{"formula": "BeCd7S7Se", "sg": "R3m", "xc": "PBEsol", "calculated smallest direct gap [eV]": 1.085}